Computed values

compound & symmetry & system & method & remark & result \\
\hline
TlGaSSe & #187 & - & rVV10 & - & lowest optical phonon at the zone centre (negative if imaginary) 17.70 cm⁻¹ \\
willemite-II Si3N4 & I-43d & - & PBE & doubtful & hole mass (harmonic mean over directions) 1.357 m_e \\
ordered HgS₀.₆Se₀.₄ & #160 & - & Stillinger-Weber (force field) & - & shear modulus (Hill average) 21.82 GPa; Young's modulus (Hill average) 58.50 GPa; elastic constant C11 93.30 GPa; elastic constant C12 47.04 GPa; elastic constant C13 43.35 GPa; elastic constant C33 96.10 GPa \\
ordered Mg₀.₂Hg₀.₈S & #82 & -1.5% uniaxial strain along [110] & r2SCAN & - & energy relative to the unstrained cell 0.621 meV/atom; uniaxial stress, positive in tension -0.487 GPa \\